Simulation summary

AgFe2I2Br6 (P-1); HSE06 hybrid DFT; sizes of the largest moments within atomic spheres (Fe) 3.89 μB; sizes of the largest moments within atomic spheres (Br) 0.16 μB
potassium thorium uranium oxide K3ThU2O9 (P3m1); HSE06 hybrid DFT; sizes of the largest moments within atomic spheres (U) 0.87 μB
potassium silver nickel chloride K2Ag2NiCl6 (C2/m); HSE06 hybrid DFT; sizes of the largest moments within atomic spheres (Ni) 1.71 μB
iron palladium fluoride FePd2F8 (C2/m); HSE06 hybrid DFT; sizes of the largest moments within atomic spheres (Fe) 4.11 μB; sizes of the largest moments within atomic spheres (Pd) 0.30 μB; sizes of the largest moments within atomic spheres (F) 0.10 μB
potassium calcium cadmium fluoride KCaCd2F8 (Pmmm); HSE06 hybrid DFT; sizes of the largest moments within atomic spheres (F) 0.48 μB
NiC4O4·4H2O (C2/c); HSE06 hybrid DFT; sizes of the largest moments within atomic spheres (Ni) 1.75 μB
lithium copper manganese oxide LiCuMnO4 (Imma); HSE06 hybrid DFT; sizes of the largest moments within atomic spheres (Mn) 2.68 μB; sizes of the largest moments within atomic spheres (Cu) 1.07 μB; sizes of the largest moments within atomic spheres (O) 0.31 μB
Sr2BiCrO6 (C2/m); HSE06 hybrid DFT; sizes of the largest moments within atomic spheres (Cr) 2.46 μB
copper zinc fluoride CuZnF6 (P-31c); HSE06 hybrid DFT; sizes of the largest moments within atomic spheres (Cu) 1.07 μB; sizes of the largest moments within atomic spheres (Zn) 0.14 μB
Mn(OH)Cl (Pnma); HSE06 hybrid DFT; sizes of the largest moments within atomic spheres (Mn) 4.21 μB
potassium magnesium iridium oxide K3MgIr2O9 (P63/mmc); HSE06 hybrid DFT; sizes of the largest moments within atomic spheres (Ir) 0.86 μB; sizes of the largest moments within atomic spheres (O) 0.39 μB
silver cadmium cobalt fluoride AgCd2CoF8 (Cmmm); HSE06 hybrid DFT; sizes of the largest moments within atomic spheres (Co) 2.88 μB; sizes of the largest moments within atomic spheres (Ag) 0.44 μB